{"formula": "supported Pd_5 cluster on a single layer of MoSe₂", "case": "lowest flat-lying form", "xc": "r²SCAN+rVV10", "shortest intracluster Pd–Pd distance [angstrom]": 2.74, "closest contact with a surface Se atom [angstrom]": 2.38, "sum of the Bader charges of the cluster atoms [e]": 0.09, "Hirshfeld-partitioned net spin moment on the supported cluster [μB]": 0.0, "adhesion energy of the cluster to the support, without cluster relaxation energy (positive = attractive) [eV]": 6.16}
{"formula": "adsorbed Pd cluster of size n = 2 on Ir(111)", "case": "lowest flat-lying form", "xc": "r²SCAN+rVV10", "shortest intracluster Pd–Pd distance [angstrom]": 2.77, "closest contact with a surface Ir atom [angstrom]": 2.58, "sum of the Bader charges of the cluster atoms [e]": 0.05, "Hirshfeld-partitioned net spin moment on the supported cluster [μB]": 0.0, "adhesion energy of the cluster to the support, without cluster relaxation energy (positive = attractive) [eV]": 6.95}